First-principles data

1. Hf2(CN2)N2 (space group P-3m1), C on N's site: the study of a defect (r²SCAN, against HSE06's band edges, with one trapped carrier's self-interaction removed) formation energy of the defect with the Fermi level at mid-gap, under growth conditions that favour it 2.13 eV
2. Bi2Ge2S5 (space group P-3m1, trigonal), Cd_Bi defect: the study of a defect (r²SCAN+rVV10, against HSE06's band edges) formation energy of the defect with the Fermi level at mid-gap, under growth conditions that favour it -0.27 eV